crystal; space group; system; theory; result
Pb2Cd2SnS5; I4mm, #107; +0.5% (110) biaxial strain; HSE06; "calculated minimum direct energy gap 1.049 eV; E(ε) − E(0) 0.207 meV atom⁻¹; mean in-plane stress (negative in compression) 0.447 GPa"
C3NH5I; -; 2D form, in the unit cell of C3NH5Br; r2SCAN+D3(BJ); calculated minimum direct energy gap 3.945 eV
CBrN; Pmmn, #59; biaxially strained by +1.6% in the (010) plane, cell otherwise fixed; optB88-vdW; calculated minimum direct energy gap 4.982 eV
Lu2ScAlO6; C2/m, #12; [010] axis strained by +3%, remaining dimensions unchanged; DD-r2SCANH; calculated minimum direct energy gap 6.496 eV
MgAg2ZrSe4; I-4, #82; in the unit cell of MgAg2TiSe4; HSE06; "calculated minimum direct energy gap 3.051 eV; hole effective mass m_h* harmonically averaged over directions 1.016 mₑ; arithmetic mean of the Voigt and Reuss shear moduli 7.59 GPa; E_VRH 21.83 GPa; single-crystal elastic constant C11 67.96 GPa; single-crystal elastic constant C12 54.61 GPa"
BaPbZr2O6; Amm2, #38; -; r2SCAN; calculated minimum direct energy gap 3.804 eV
MgHfN2; P3m1; -1.5% biaxial strain in the (11-20) plane, other dimensions held; rMGGAC; calculated minimum direct energy gap 3.947 eV
GeHF3; P63, #173; under 8 GPa pressure; r2SCANh; calculated minimum direct energy gap 8.545 eV